crystal  space group  functional  energy of formation [eV/atom]
RbPtO₆I  #163  SevenNet-0 (machine-learned potential)  -0.76
Cs₂RbTl₃I₆  #12  DFT-PBEsol  -1.20
Y4Au2ZnGa  R-3m  SOGGA  -0.64
Ag2BiAlSe4  C2/m  PET-OMat-S (machine-learned potential)  -0.34